Formula & Space group & Case & Method & Remark & Result \\
\hline
monoclinic ordered Sn0.8Ge0.2SSe & Cm & - & r²SCAN+D3(BJ) & doubtful & hole mass (harmonic mean over directions) 0.671 m_e \\
tetragonal Ag1 Hg1 P1 S4 & I-4 & - & r2SCAN & - & hole mass (harmonic mean over directions) 0.663 m_e \\
orthorhombic F7 Rb1 Tl2 & Cmmm & - & PBEsol & doubtful & hole mass (harmonic mean over directions) 3.308 m_e \\
rhombohedral Br1 Cl1 Zr1 & R3m & two-dimensional (2D) nanosheet, 2-layer & r2SCAN & - & hole mass (harmonic mean over directions) 0.452 m_e \\
ZrSnS4 & P21/m & - & r²SCAN+D3(BJ) & - & hole mass (harmonic mean over directions) 0.997 m_e \\
ZrSe2 & R-3m & sheet, 3 layers & vdW-DF-cx & - & hole mass (harmonic mean over directions) 0.172 m_e \\
KCd2F5 & Immm & - & r²SCAN+D3(BJ)-ATM & doubtful & hole mass (harmonic mean over directions) 6.550 m_e \\
LaMoN3 & P21/m & - & PBEsol & doubtful & hole mass (harmonic mean over directions) 1.402 m_e \\
orthorhombic Be3 Ge1 Li6 Si2 & Imm2 & - & OFR2 & - & hole mass (harmonic mean over directions) 0.121 m_e; energy of mixing from Li2BeSi and Li2BeGe in the F-43m structure -0.134 meV/atom \\
monoclinic Mo2 Se3 Te3 W1 & Cm & two-dimensional (2D) nanosheet, 2-layer & r²SCAN+D3(BJ) & doubtful & hole mass (harmonic mean over directions) 0.573 m_e \\
triclinic ordered PbSe0.25Te0.75 & P-1 & - & PBEsol & doubtful & hole mass (harmonic mean over directions) 0.097 m_e \\
monoclinic F2 H2 Sn1 & P21 & - & rVV10 & - & hole mass (harmonic mean over directions) 1.391 m_e \\
monoclinic Bi3 S6 Sc1 & P21/m & - & PBEsol & - & hole mass (harmonic mean over directions) 1.121 m_e; shear modulus (Hill average) 14.59 GPa; Young's modulus (Hill average) 39.69 GPa; Poisson's ratio (Hill average) 0.361; longitudinal speed of sound in a polycrystal 3.317 km/s \\
hexagonal Ca1 H1 P1 Zn1 & P63mc & - & r²SCAN+rVV10 & - & hole mass (harmonic mean over directions) 0.413 m_e \\
triclinic Rb1 S2 Se1 & P1 & - & MGGAC & - & hole mass (harmonic mean over directions) 1.320 m_e \\
orthorhombic ordered Mg0.25Zn0.75Se0.125S0.375Te0.5 & Fmm2 & - & r2SCAN & doubtful & hole mass (harmonic mean over directions) 0.384 m_e \\